Simulation summary

With rev-vdW-DF2//r2SCAN+rVV10, we obtain for NH2 adsorbed on hydroxylated rutile SnO2(110), with 4.7 terminal OH and 4.7 bridging OH per nm² (molecular adsorption, coverage 0.78 nm⁻²) (remark: not checked against measurements; depends on the slab's thickness; at best metastable, as a reacted form is lower in r2SCAN+rVV10) an adsorption energy (negative if bound) of -0.47 eV.
With RPBE-D3//r2SCAN+rVV10, we obtain for OH on clean amorphous Al2O3 (molecular adsorption, coverage 0.90 nm⁻²) (remark: not checked against measurements; one small patch, and a learned potential made the glass; a bond of the surface opens) an adsorption energy (negative if bound) of -1.98 eV.
Calculations on acetylacetone (enol) adsorbed on fluorinated monoclinic ZrO2(001), with 7.5 bridging F per nm² (molecular adsorption, coverage 0.93 nm⁻²) with ωB97M-V//r2SCAN+rVV10 (remark: not checked against measurements) yield an adsorption energy (negative if bound) of -1.57 eV.
Calculations on RhF6 adsorbed on Rh(111) precovered with 6.0 NH per nm² (1.01 nm² cell) with rev-vdW-DF2 (remark: this method missed its lab check on clean surfaces; the layer rearranges into a higher form than its reference, and a lower one may exist) yield an adsorption energy (negative if bound) of -4.77 eV and a change in adsorption energy from the clean surface (positive if weaker) of -0.69 eV.
With RPBE-D3//r2SCAN+rVV10, we obtain for CH4/fluorinated MgO(111), 13.1 nm⁻² bridging F (molecular adsorption, coverage 1.09 nm⁻²) (remark: not checked against measurements) an adsorption energy (negative if bound) of -0.14 eV.
Calculations on SiCl4 adsorbed on Si-terminated Mo3Si(110) precovered with 7.4 Cl per nm² (lateral cell area: 1.35 nm²) with optB88-vdW//rev-vdW-DF2 (remark: the same calculation in rev-vdW-DF2 missed its lab check on clean surfaces) yield an adsorption energy (negative if bound) of -0.47 eV and a change in adsorption energy from the clean surface (positive if weaker) of 0.07 eV.
With r2SCAN+rVV10//rev-vdW-DF2, we obtain for CH3C(CH2)CH3 adsorbed on Al-terminated θ-CuAl2(001) precovered with 2.7 (Cp) per nm² (lateral cell area: 1.83 nm²) (remark: the same calculation in rev-vdW-DF2 missed its lab check on clean surfaces) an adsorption energy (negative if bound) of -0.60 eV.
Calculations on EtSH adsorbed on bare 4H-SiC(11-20) (molecular adsorption, coverage 0.93 nm⁻²) with r2SCAN+rVV10 (remark: this method missed its lab check; at best metastable, as a reacted form is lower in r2SCAN+rVV10) yield an adsorption energy (negative if bound) of -1.55 eV.